DFT results

Crystal; Symmetry; Theory; Result
Sc5NiAl4; P4/mmm; DFT-r2SCAN; "bare Drude plasma energy 3.35 eV; lowest unscreened intraband plasma energy over electric-field directions 2.68 eV; first (lowest) plasmon energy 14.46 eV; negative of the ratio of the real to the imaginary part of the permittivity at 633 nm 0.00; fraction of incident sunlight absorbed by an opaque specimen 45 %; luminous transmittance of a 10 nm thick film 21 %"
Fe2NiAl; F-43m; DFT-r2SCAN; "bare Drude plasma energy 5.62 eV; first (lowest) plasmon energy 16.98 eV; negative of the ratio of the real to the imaginary part of the permittivity at 633 nm 0.08; fraction of incident sunlight absorbed by an opaque specimen 41 %; luminous transmittance of a 10 nm thick film 24 %; avg. Im ε_inter for λ from 800 to 2500 nm 21"
LaNiRhGa; R3m; DFT-r2SCAN; "bare Drude plasma energy 3.93 eV; lowest unscreened intraband plasma energy over electric-field directions 3.01 eV; first (lowest) plasmon energy 12.23 eV; fraction of incident sunlight absorbed by an opaque specimen 40 %; luminous transmittance of a 10 nm thick film 23 %; hyperbolic bandwidth 0.00 eV"
Y4AgZn3; R-3m; DFT-r2SCAN; "bare Drude plasma energy 3.57 eV; lowest unscreened intraband plasma energy over electric-field directions 3.40 eV; first (lowest) plasmon energy 12.61 eV; fraction of incident sunlight absorbed by an opaque specimen 47 %; luminous transmittance of a 10 nm thick film 32 %; hyperbolic bandwidth 0.00 eV"
SrLaAgSi3; Fmmm; DFT-r2SCAN; "bare Drude plasma energy 2.82 eV; lowest unscreened intraband plasma energy over electric-field directions 2.06 eV; first (lowest) plasmon energy 13.23 eV; fraction of incident sunlight absorbed by an opaque specimen 56 %; luminous transmittance of a 10 nm thick film 27 %; hyperbolic bandwidth 0.00 eV"
YScAu; P-62m; DFT-r2SCAN; "bare Drude plasma energy 1.86 eV; lowest unscreened intraband plasma energy over electric-field directions 1.55 eV; first (lowest) plasmon energy 12.29 eV; negative of the ratio of the real to the imaginary part of the permittivity at 633 nm 0.23; fraction of incident sunlight absorbed by an opaque specimen 47 %; luminous transmittance of a 10 nm thick film 36 %"
Ag2NiO3; P-3m1; r2SCAN+U; "bare Drude plasma energy 3.94 eV; lowest unscreened intraband plasma energy over electric-field directions 3.85 eV; first (lowest) plasmon energy 2.50 eV; width of the transparency window above the plasmon 0.00 eV; negative of the ratio of the real to the imaginary part of the permittivity at 633 nm 2.2; fraction of incident sunlight absorbed by an opaque specimen 37 %"
Au5In4Sn; I4/m; DFT-r2SCAN; "bare Drude plasma energy 7.91 eV; first (lowest) plasmon energy 9.81 eV; negative of the ratio of the real to the imaginary part of the permittivity at 633 nm 1.5; fraction of incident sunlight absorbed by an opaque specimen 15 %; luminous transmittance of a 10 nm thick film 17 %; hyperbolic bandwidth 0.00 eV"
Cu5Au6As; Immm; DFT-r2SCAN; "bare Drude plasma energy 5.01 eV; lowest unscreened intraband plasma energy over electric-field directions 4.48 eV; negative of the ratio of the real to the imaginary part of the permittivity at 633 nm 0.76; fraction of incident sunlight absorbed by an opaque specimen 29 %; luminous transmittance of a 10 nm thick film 28 %; hyperbolic bandwidth 0.00 eV"
Sc2ZrGa; P4/mmm; DFT-r2SCAN; "bare Drude plasma energy 3.54 eV; lowest unscreened intraband plasma energy over electric-field directions 3.45 eV; first (lowest) plasmon energy 14.27 eV; negative of the ratio of the real to the imaginary part of the permittivity at 633 nm 0.31; fraction of incident sunlight absorbed by an opaque specimen 43 %; luminous transmittance of a 10 nm thick film 29 %"
ZrIr3B4; P63/m; DFT-r2SCAN; "bare Drude plasma energy 3.02 eV; lowest unscreened intraband plasma energy over electric-field directions 2.33 eV; fraction of incident sunlight absorbed by an opaque specimen 51 %; luminous transmittance of a 10 nm thick film 21 %; hyperbolic bandwidth 0.01 eV; avg. Im ε_inter for λ from 800 to 2500 nm 20"
Co3Si; Fm-3m; DFT-r2SCAN; "bare Drude plasma energy 6.63 eV; first (lowest) plasmon energy 19.95 eV; fraction of incident sunlight absorbed by an opaque specimen 41 %; luminous transmittance of a 10 nm thick film 15 %; avg. Im ε_inter for λ from 800 to 2500 nm 7.0"
Ca2InSi2; Cmmm; DFT-r2SCAN; "bare Drude plasma energy 4.54 eV; lowest unscreened intraband plasma energy over electric-field directions 4.32 eV; first (lowest) plasmon energy 12.78 eV; negative of the ratio of the real to the imaginary part of the permittivity at 633 nm 0.11; fraction of incident sunlight absorbed by an opaque specimen 47 %; luminous transmittance of a 10 nm thick film 30 %"
Pd3Zn; I4/mmm; DFT-r2SCAN; "bare Drude plasma energy 4.54 eV; lowest unscreened intraband plasma energy over electric-field directions 3.38 eV; negative of the ratio of the real to the imaginary part of the permittivity at 633 nm 0.55; fraction of incident sunlight absorbed by an opaque specimen 32 %; luminous transmittance of a 10 nm thick film 24 %; hyperbolic bandwidth 0.00 eV"
Ba2MgAg3; Fmmm; DFT-r2SCAN; "bare Drude plasma energy 3.99 eV; lowest unscreened intraband plasma energy over electric-field directions 3.15 eV; first (lowest) plasmon energy 7.46 eV; negative of the ratio of the real to the imaginary part of the permittivity at 633 nm 0.92; fraction of incident sunlight absorbed by an opaque specimen 35 %; luminous transmittance of a 10 nm thick film 44 %"
Ca2HfTaP4; P2/m; DFT-r2SCAN; "bare Drude plasma energy 3.69 eV; lowest unscreened intraband plasma energy over electric-field directions 2.61 eV; first (lowest) plasmon energy 17.73 eV; fraction of incident sunlight absorbed by an opaque specimen 59 %; luminous transmittance of a 10 nm thick film 44 %; hyperbolic bandwidth 0.01 eV"
Fe3Ni5; Cmmm; DFT-r2SCAN; "bare Drude plasma energy 6.58 eV; lowest unscreened intraband plasma energy over electric-field directions 6.51 eV; first (lowest) plasmon energy 11.64 eV; negative of the ratio of the real to the imaginary part of the permittivity at 633 nm 0.25; fraction of incident sunlight absorbed by an opaque specimen 33 %; luminous transmittance of a 10 nm thick film 17 %"
W2Rh3Ir3; P-6m2; DFT-r2SCAN; "bare Drude plasma energy 4.41 eV; lowest unscreened intraband plasma energy over electric-field directions 4.20 eV; fraction of incident sunlight absorbed by an opaque specimen 38 %; luminous transmittance of a 10 nm thick film 9 %; hyperbolic bandwidth 0.00 eV; avg. Im ε_inter for λ from 800 to 2500 nm 39"
PrRu3B2; P6/mmm; DFT-r2SCAN; "bare Drude plasma energy 4.55 eV; lowest unscreened intraband plasma energy over electric-field directions 4.11 eV; first (lowest) plasmon energy 15.13 eV; negative of the ratio of the real to the imaginary part of the permittivity at 633 nm 0.06; fraction of incident sunlight absorbed by an opaque specimen 39 %; luminous transmittance of a 10 nm thick film 32 %"
quadruple perovskite SmCu3Mn4O12; Im-3; r2SCAN+U; "bare Drude plasma energy 2.06 eV; fraction of incident sunlight absorbed by an opaque specimen 75 %; luminous transmittance of a 10 nm thick film 69 %; avg. Im ε_inter for λ from 800 to 2500 nm 2.0"
La2RhPd3In2; P3m1; DFT-r2SCAN; "bare Drude plasma energy 4.19 eV; lowest unscreened intraband plasma energy over electric-field directions 3.04 eV; first (lowest) plasmon energy 11.46 eV; negative of the ratio of the real to the imaginary part of the permittivity at 633 nm 0.31; fraction of incident sunlight absorbed by an opaque specimen 40 %; luminous transmittance of a 10 nm thick film 38 %"
LaRuSn3; I4mm; DFT-r2SCAN; "bare Drude plasma energy 3.52 eV; lowest unscreened intraband plasma energy over electric-field directions 3.02 eV; first (lowest) plasmon energy 13.67 eV; fraction of incident sunlight absorbed by an opaque specimen 46 %; luminous transmittance of a 10 nm thick film 23 %; hyperbolic bandwidth 0.00 eV"
Mg2Zn3; Cmce; DFT-r2SCAN; "bare Drude plasma energy 5.25 eV; lowest unscreened intraband plasma energy over electric-field directions 4.23 eV; first (lowest) plasmon energy 11.54 eV; negative of the ratio of the real to the imaginary part of the permittivity at 633 nm 0.84; fraction of incident sunlight absorbed by an opaque specimen 24 %; luminous transmittance of a 10 nm thick film 13 %"
Y4SbPSe2; P2/m; r2SCAN+rVV10; "bare Drude plasma energy 4.19 eV; lowest unscreened intraband plasma energy over electric-field directions 3.83 eV; first (lowest) plasmon energy 16.31 eV; fraction of incident sunlight absorbed by an opaque specimen 59 %; luminous transmittance of a 10 nm thick film 61 %; hyperbolic bandwidth 0.00 eV"